{"formula": "Sc3Mg2Pd2", "sg": "C2/m", "xc": "r2SCAN meta-GGA", "K_0 [GPa]": 67}